Simulation summary

Formula  Symmetry  Theory  ΔE(VB1–VB2) [eV]
Ag2SiP2  I-42d  r2SCAN  0.87
YCuTe2  P2/m  r2SCAN+rVV10  0.00
CsRb3Se2  Pmc21  r2SCAN+rVV10  0.02
ZnBeSe2  P3m1  r2SCAN  0.00